Calculated properties

Crystal; Space group; System; Method; E_vac − E_CBM [eV]
ScAg₂InO₄(10-10) surface; P-3m1; 14.0 Å slab; DFT (PBEsol); 4.7
SrWO4; -; (010) film, about 12 Å thick (on the ordered crystal's own axes); HISS; 2.6